G0W0 from r2SCAN gives AgSbTeO6 (space group P-31c) a one-shot GW lifetime of electrons 15 eV above the bottom of the conduction band of 3.01 fs.